Calculated properties

Formula & Symmetry & Case & Method & Result \\
\hline
L12 Fe$_3$Ni & Pm$\bar{3}$m & (111)-oriented surface, 4.0 Å slab & LDA & density of states within about 0.2 eV of the Fermi level 1.091 states/eV per atom; spin polarisation near the Fermi level -75.69 %; largest spin moment on one atom 2.791 μB \\
K$_2$MgGeS$_4$ & C2 & - & GW (G0W0 from PBE) & calculated smallest direct gap 4.585 eV \\
Mo2S3Se & R3m & neutral Mo vacancy (site 2 of 4), 36-atom cell, from the pure elements & SevenNet-l3i5+D3(BJ) (machine-learned potential) & defect formation energy 4.17 eV \\
BaLaCuS$_3$ & P2$_1$/m & (010)-oriented surface, 8.1 Å slab & HSE12s & electron affinity 2.39 eV \\